DFT (r2SCAN) predicts that MgTiPdAu in No. 216 has a g(EF) of 0.76 per eV per atom.